Computed values

PBEsol on rescaled r2SCAN geometries (VASP) run on carborundum (space group P63mc), substitutional Al on the C site at the (6,2) double Shockley stacking fault on the (0001) plane, 4H polytype, Zhdanov stacking sequence running towards the silicon face, in the -1 charge state (remark: not checked against measurements; uncertain by about 0.01 eV from the potential step across the fault) finished: energy change on moving the guest from a bulk cubic site on its lower-energy side of the polar fault to the site nearest the fault plane (negative if bound) = 0.063 eV, energy change on moving the guest from a bulk cubic site on its lower-energy side of the polar fault to the lowest-energy site near the fault (negative if bound) = 0.025 eV